First-principles data

Calculations on Ca2Pt4Zn3Al [P-4m2] with r2SCAN yield a plasma frequency of 4.50 eV, a rms Fermi velocity of 6.58 ×10⁵ m/s, a resistivity times mean free path of 17.0 ×10⁻¹⁶ Ω m², a lowest plasma frequency of 4.07 eV, a highest plasma frequency of 4.71 eV and a resistivity times mean free path along best axis of 15.4 ×10⁻¹⁶ Ω m².

With r²SCAN shifted to the HSE06 gap, we obtain for Y7ScO12 [C2/c] an onset of direct absorption at 1 per μm of 5.59 eV, a theoretical onset above band gap of 0.05 eV, an onset of direct absorption at 10 per μm of 6.34 eV, a direct absorption at 589 nm of 0.00 per μm and an efficiency of an ideal solar cell 0.5 μm thick by direct absorption of 0.0 %.

Calculations on NaIrTl2H6 [P-3m1] with r2SCAN yield an energy above hull of 52 meV/atom, a cohesive energy of 2.77 eV/atom, a density of 7.15 g/cm³ and a formation energy with spin-orbit coupling of -0.106 eV/atom.

Calculations on TlSnPS4 [Pna21] with r²SCAN+rVV10 yield an energy of formation of -0.48 eV/atom.

Calculations on AuScOSe [P2221] with r2SCAN yield a nearest neighbours (Sc–O) of 2.12 Å and a nearest neighbours (Au–Se) of 2.38 Å.

Calculations on Sc2ZrFeCu2Al3 [Amm2] with r2SCAN yield a quadrupole coupling size (Cu) of 20.5 MHz and a highest NQR line (Cu) of 11.6 MHz.

Calculations on Li2PbO3 [C2/c] with r2SCAN yield a distance to the next valence band of 0.02 eV.

With r2SCAN, we obtain for PmTiSbO6 [P-31c] a hole mass (in the ab plane) of 8.0 m_e and a hole mass (along c) of 3.5 m_e.